Computed values

## Pt4Pd5Au3 (Cm, No. 8)
PET-OMAD-S (machine-learned potential) results
incompressibility: 203 GPa